r2SCAN with HSE06's shift predicts that amorphous Zr-Hf-Y-O-N (cation ratio Zr:Hf:Y = 59:27:14, N/(N+O) = 0.5) (remark: a learned potential made the glass) has a theoretical Tauc gap energy E_T of 3.08 eV and a n (λ = 633 nm) of 2.553.

r2SCAN with HSE06's shift predicts that amorphous In52Sn26Si13Al9 oxide (remark: a learned potential made the glass) has a theoretical Tauc gap energy E_T of 2.69 eV and a n (λ = 633 nm) of 1.969.

r2SCAN with HSE06's shift predicts that amorphous Ga–Ge–As–Se (16 at.% Ga, 23 at.% Ge, 22 at.% As and 39 at.% Se) (remark: a learned potential made the glass; this method failed a lab check: Tauc gap, between like materials) has a theoretical Tauc gap energy E_T of 1.10 eV.

r2SCAN with HSE06's shift gives amorphous HfBaZrOx (Hf:Ba:Zr = 53:35:12) (remark: a learned potential made the glass) a theoretical Tauc gap energy E_T of 5.29 eV and a n (λ = 633 nm) of 1.960.